(2×1)-reconstructed Si(100) surface with each dimer atom capped by a single F, etch step (*Si)SnF3 + HF(g) → *SiH + SnF4(g) (HF breaking the last Sn-Si back bond; once the site has reacted with 2 F2; Sn in place of the reacting Si atom), lateral cell size: 1.18 nm² by HSE06-D3(BJ)//r2SCAN+rVV10 (remark: r2SCAN+rVV10 missed its lab check on barriers; may include the relief of strain in an etched pit) → transition-state energy relative to the adsorbed products 1.22 eV
pristine TiN(100), reaction [C4H9S]* + HfCl4 → Cl* + [C4H9S]HfCl3 at a full inhibitor layer of butanethiol (bound by BuSH → C4H9S* + ½ H2; 5.6 per nm²), less one molecule per cell,, in-plane cell area 1.78 nm², pressure of the gas 10 Pa by transition-state theory on r2SCAN+rVV10 (remark: not checked against measurements; from a constrained structure, not a true saddle; the constraint may raise the top; the products lie above the transition state; the reference layer relaxed to a lower form; with estimated vibrations) → activation energy for reaction out of the adsorbed state from the Arrhenius equation at 250 °C 0.84 eV, log10 of the pre-exponential factor for the reaction from the adsorbed state in s⁻¹ at 250 °C 11.6, log10 of the forward rate constant from the adsorbed state (s⁻¹) at 250 °C 3.5, log10 γ (γ = reaction probability per collision) at 250 °C -10.9
high-pressure monoclinic NbS3, DFT-r2SCAN optimised structure, b0 < a0 < c0 by HSE06 + Boltzmann transport with a constant relaxation time (remark: the same calculation in r2SCAN missed its lab check on Hall coefficients for a constant mean free path; without dispersion, so weakly bound layers or chains may lie too far apart; a component's sign depends on the scattering that is assumed; so anisotropic that a polycrystal's value can lie far from the mean; numerically unsure, as it hardly conducts in one direction) → 295 K ordinary Hall coeff. (low field, avg. over directions, − for electrons, + for holes) -44.0 ×10⁻¹⁰ m³/C
amorphous MoO3 with 4.1 OH per nm² (a model of molybdenum's native oxide), reaction Hf(NMe2)4 → Hf(NMe2)3* + NMe2* (Hf(NMe2)4 = tetrakis(dimethylamido)hafnium), 1.46 nm² cell, gas at 10 Pa by transition-state theory on HSE06-D3(BJ)//r2SCAN+rVV10 (remark: r2SCAN+rVV10 missed its lab check on sticking probabilities; an electron probably moves on adsorption; from a constrained structure, not a true saddle; one patch of a glass that a learned potential made; with estimated vibrations) → log10 of the forward rate constant from the adsorbed state (s⁻¹) at 250 °C -0.4
reaction acac* → CH3C(CH)O* + CH3CO* on Si-terminated CoSi2(111), acac: acetylacetonate by harmonic transition-state theory on RPBE//rev-vdW-DF2 → log10(kf/s⁻¹) at 200 °C 2.8, log10(kf/s⁻¹) at 300 °C 4.3, log10(kf/s⁻¹) at 400 °C 5.3, log10 of the reverse rate constant in s⁻¹ at 300 °C, per site at unit coverages 1.1
baddeleyite (ZrO2), magnesium–vacancy complex (MgZr–VO), charge 0, on the O site with 3 Zr at 2.05 to 2.16 Å, atom: O with 3 Zr at 2.10 to 2.23 Å and 1 Mg at 2.23 Å, 2.2 Å from the defect by r2SCAN meta-GGA → O Bader charge q (ground state) -1.38 e, Δq_Bader(O) relative to the pristine bulk -0.02 e
Ni2 Si1 in No. 62, fluorine displaced off-center from the nickel lattice site, Ni site, Wyckoff 4c, nearest neighbor Si, dNN = 2.29 Å by r2SCAN meta-GGA → defect relaxation volume (192-site supercell) 4.3 Å3, nearest defect atom–Si distance 1.69 angstrom, distance of the F defect atom from the centre of its site 0.70 angstrom, Bader charge of the F defect atom -0.93 e
gas-phase dissociation Si(OMe)2(OiPr) → Si(OMe)2 + OiPr by ωB97M-V//ωB97X-D3(BJ) (remark: not checked against measurements) → BDE at 0 K 2.70 eV
amorphous GaF3, reaction GaCl2* + F* + HCl(g) → GaCl3* + HF(g) at a top Ga atom (originally bonded to 5 F), in-plane supercell area: 1.39 nm2 by ωB97M-V//r2SCAN+rVV10 (remark: not checked against measurements; a state may be metastable; one site of one small amorphous model) → ligand-uptake reaction energy 0.05 eV
asymmetric 77° (9 -5 -4 -3)/(-3 8 -5 -7) grain boundary in hcp Ru by RPBE (remark: not checked against measurements) → grain boundary energy 1.69 J/m2
single-atom Br adsorbate on the Mo(111) facet by rev-vdW-DF2 (remark: this method missed its lab check on binding energies) → harmonic free energy of adsorption at 10 Pa and 200 °C -3.10 eV, harmonic free energy of adsorption at 10 Pa and 300 °C -2.90 eV, harmonic free energy of adsorption at 10 Pa and 400 °C -2.71 eV
alpha-quartz SiO2 in No. 154, carbon–hydrogen complex (C_Si–H_i), charge 0, spin 1/2, about C1 symmetry, nucleus: H with 1 O at 0.96 Å, part of the defect, 2.52 Å from the atom with the most spin by DD-PBE0 on HSE06 geometries (remark: this charge is never the stable one) → isotropic hyperfine constant a of the ¹H nucleus -0.24 MHz, axial component b of the ¹H hyperfine tensor (with A∥ = a + 2b) 2.76 MHz, integrated spin magnetization in the atom's Voronoi volume 0.004 electrons